ordered W₀.₂Mo₀.₈ (I4/m, #87)
functional: r2SCAN
electric field gradient Vzz at W: 0.50 ×10²¹ V/m²
ηQ(W): 0.00
electric field gradient Vzz at Mo: 0.81 ×10²¹ V/m²
ηQ(Mo): 0.83
absolute value of eQV_zz/h at the molybdenum nucleus: 0.430 MHz
highest zero-field quadrupole resonance frequency of the Mo nuclei: 0.117 MHz

C₁₀H₁₇NO₃ (P2₁, #4)
functional: r2SCAN+rVV10
electric field gradient Vzz at N: -10.0 ×10²¹ V/m²
ηQ(N): 0.05
absolute value of eQV_zz/h at the nitrogen nucleus: 4.94 MHz
highest zero-field quadrupole resonance frequency of the N nuclei: 3.77 MHz

Mg₃SbN (Pm3̄m, #221)
functional: r2SCAN
electric field gradient Vzz at Mg: -3.87 ×10²¹ V/m²
ηQ(Mg): 0.00
absolute value of eQV_zz/h at the magnesium nucleus: 18.6 MHz
highest zero-field quadrupole resonance frequency of the Mg nuclei: 5.58 MHz
electric field gradient Vzz at Sb: 0.00 ×10²¹ V/m²
electric field gradient Vzz at N: 0.00 ×10²¹ V/m²

CaRh₂GaGe (I4mm, #107)
functional: r2SCAN
electric field gradient Vzz at Ca: -2.79 ×10²¹ V/m²
ηQ(Ca): 0.00
absolute value of eQV_zz/h at the calcium nucleus: 2.75 MHz
highest zero-field quadrupole resonance frequency of the Ca nuclei: 0.589 MHz
electric field gradient Vzz at Rh: 2.62 ×10²¹ V/m²
ηQ(Rh): 0.45

Na₂CeYS₄ (P2/m, #10)
functional: r2SCAN
electric field gradient Vzz at Y: 1.83 ×10²¹ V/m²
ηQ(Y): 0.06

Sc₂AgAl₉ (P4/mmm, #123)
functional: r2SCAN
electric field gradient Vzz at Sc: -0.22 ×10²¹ V/m²
ηQ(Sc): 0.00
absolute value of eQV_zz/h at the scandium nucleus: 1.19 MHz
highest zero-field quadrupole resonance frequency of the Sc nuclei: 0.254 MHz
electric field gradient Vzz at Ag: 2.73 ×10²¹ V/m²
ηQ(Ag): 0.00

La₂In₃Si₂ (C2/m, #12)
functional: r2SCAN
electric field gradient Vzz at La: 3.80 ×10²¹ V/m²
ηQ(La): 0.16
absolute value of eQV_zz/h at the lanthanum nucleus: 18.9 MHz
highest zero-field quadrupole resonance frequency of the La nuclei: 4.04 MHz
electric field gradient Vzz at Si: -1.81 ×10²¹ V/m²
ηQ(Si): 0.93

La₂ZnGa₂ (C2/m, #12)
functional: r2SCAN
electric field gradient Vzz at Zn: 3.16 ×10²¹ V/m²
ηQ(Zn): 0.55
absolute value of eQV_zz/h at the zinc nucleus: 9.31 MHz
highest zero-field quadrupole resonance frequency of the Zn nuclei: 2.65 MHz

RbPbIrCl6 (P-31c)
functional: r2SCAN+rVV10
electric field gradient Vzz at Cl: 17.4 ×10²¹ V/m²
ηQ(Cl): 0.46
absolute value of eQV_zz/h at the chlorine nucleus: 34.4 MHz
highest zero-field quadrupole resonance frequency of the Cl nuclei: 17.8 MHz

BaMnAsO₆ (P312, #149)
functional: r2SCAN+U
electric field gradient Vzz at O: 7.42 ×10²¹ V/m²
ηQ(O): 0.80
absolute value of eQV_zz/h at the oxygen nucleus: 4.59 MHz
highest zero-field quadrupole resonance frequency of the O nuclei: 1.26 MHz

CsFeO₄ (Pnma, #62)
functional: r2SCAN+U
electric field gradient Vzz at Cs: -3.85 ×10²¹ V/m²
ηQ(Cs): 0.94
absolute value of eQV_zz/h at the cesium nucleus: 0.319 MHz
highest zero-field quadrupole resonance frequency of the Cs nuclei: 0.062 MHz
electric field gradient Vzz at Fe: 8.53 ×10²¹ V/m²
ηQ(Fe): 0.14

YCuW₂O₈ (P2/c, #13)
functional: r2SCAN
electric field gradient Vzz at Y: 6.82 ×10²¹ V/m²
ηQ(Y): 0.87
electric field gradient Vzz at Cu: 2.62 ×10²¹ V/m²
ηQ(Cu): 0.67
absolute value of eQV_zz/h at the copper nucleus: 13.9 MHz
highest zero-field quadrupole resonance frequency of the Cu nuclei: 7.46 MHz

Sr4PdCu3 (Pmm2)
functional: r2SCAN
electric field gradient Vzz at Pd: 5.75 ×10²¹ V/m²
ηQ(Pd): 0.55
absolute value of eQV_zz/h at the palladium nucleus: 91.8 MHz
highest zero-field quadrupole resonance frequency of the Pd nuclei: 26.2 MHz

Rb₄MnAs₂S₈ (P1̄, #2)
functional: r2SCAN+rVV10
electric field gradient Vzz at Mn: 1.70 ×10²¹ V/m²
ηQ(Mn): 0.50
absolute value of eQV_zz/h at the manganese nucleus: 13.5 MHz
highest zero-field quadrupole resonance frequency of the Mn nuclei: 3.89 MHz

Sr₃PdAl₃Si₂ (P6̄2m, #189)
functional: r2SCAN
electric field gradient Vzz at Sr: 2.09 ×10²¹ V/m²
ηQ(Sr): 0.03
absolute value of eQV_zz/h at the strontium nucleus: 15.4 MHz
highest zero-field quadrupole resonance frequency of the Sr nuclei: 2.57 MHz
electric field gradient Vzz at Pd: -1.96 ×10²¹ V/m²
ηQ(Pd): 0.00

GeAs₂Se₄ (R3̄m, #166)
functional: r2SCAN+rVV10
electric field gradient Vzz at Ge: 0.25 ×10²¹ V/m²
ηQ(Ge): 0.00
absolute value of eQV_zz/h at the germanium nucleus: 1.18 MHz
highest zero-field quadrupole resonance frequency of the Ge nuclei: 0.196 MHz
electric field gradient Vzz at As: -0.90 ×10²¹ V/m²
ηQ(As): 0.00